First-principles data

Cu (Fm-3m), Rh-C pair (Rh on Cu's site and interstitial C), 108-site supercell, 3.09 Å apart, sharing 3 host neighbours, C beside 6 Cu by r²SCAN → shortest C-Cu distance 1.90 Å